DFT (r2SCAN) gives Ba substituting for Sr in Sr2Pd4GeAs3 in C222 (1 in 6) an energy of substitution of 0.07 eV. hybrid DFT (HSE06) gives the (100) surface of MgSO4 in I-4 (13.1 Å film) an ionization energy of 9.46 eV. MACE-MPA-0 (machine-learned potential) predicts that a (110)-oriented surface of Ca3SiO4Br2 in P-1, triclinic (8.8 Å film) has an E_surf of 0.62 J/m². hybrid DFT (HSE06) gives CaCu2O4 in Pmna, orthorhombic an a-axis lattice constant of 5.252 angstrom, a lattice parameter b of 3.992 angstrom and a lattice parameter c of 8.212 angstrom. BEEF-vdW predicts that Sb2SSe2 in Cm, monoclinic has a V/N of 28.8 A^3/atom. DFT-PBEsol gives Zr3O2 in R-3c, rhombohedral a formation energy of -2.23 eV per atom. r2SCAN+rVV10 gives the neutral Mn self-interstitial (Mn_i) in Mn2Cl2BrI in Cm, monoclinic (24-atom cell) (remark: doubtful: the moment doesn't fit the electron count, so bands are partly filled on this k-mesh) a theoretical largest gap near E_F of 1.466 eV and a theoretical E_gap (HOMO-LUMO) of 0.000 eV. N12 predicts that Y3MnAlS7 in P63, hexagonal (remark: not the ground state) has a highest spin moment of any atom of 4.114 Bohr magnetons.